DFT results

[vdW-DF-cx] MgCdSSe (Pm), neutral cadmium vacancy (next to 1 S and 3 Se), 32-atom simulation cell, with respect to the elemental phases (remark: doubtful: it includes the strain energy of another functional's geometry): defect formation energy = 3.69 eV
[N12] Hf2ZrTi5N8 (R3m), chromium atom occupying a titanium lattice site (site 4 of 5), 6.67% Cr substitution: density of states within about 0.4 eV of the Fermi level = 0.401 states/eV per atom, spin polarisation near the Fermi level = -0.10 %, net spin moment of the cell = 1.936 μB, largest spin moment on one atom = 1.872 μB
[mBEEF] Ba2Pt3AgSn4 (P-4m2), neutral tin-on-platinum antisite defect (5-fold site), 30-atom simulation cell, with respect to the elemental phases (remark: doubtful: it includes the strain energy of another functional's geometry): defect formation energy = 1.27 eV
[r²SCAN] YGaSe2(11-20) surface (R-3m), 4.0 Å thick: electron affinity = 3.11 eV